First-principles data

Calculations on GaPdDy in Pnma with r2SCAN yield a critical temperature T_c (Coulomb pseudopotential μ* = 0.10, 4f moments excluded) of 1.7 K and a critical temperature T_c (Coulomb pseudopotential μ* = 0.16, 4f moments excluded) of 0.63 K.